GaN, complex of a N monovacancy and Ca at the Ga position, charge +1, spin 1/2, about Cs symmetry, nucleus: Ga with 4 N at 1.92 to 1.99 Å, 5.31 Å from the atom with the most spin, mean of 2 alike
functional: r2SCAN on HSE06 geometries
⁶⁹Ga quadrupolar coupling constant CQ: 17.4 MHz
∫(ρ↑ − ρ↓) dV over the atom's Voronoi cell: 0.004 electrons